- Si-Si scission by F⁻(aq) (Si model cluster: Si(SiH3)F2-SiH3), 1 M etchant, no further explicit water, associative path: LC-ωPBE-D3(BJ)/SMD//B3LYP-D4 (remark: this method missed its lab check; no saddle was found, so a constrained structure stands in for it; with so few waters the separated reactants lie too high, so the etchant seems too reactive) Gibbs energy of activation Δ‡G for TS1 measured from the isolated reactants (formation of the Si-F bond, 25 °C) 20.7 kJ mol⁻¹, G_rel of the second TS (Si–Si bond rupture, 25 °C, zero at the isolated reactants) 4.2 kJ mol⁻¹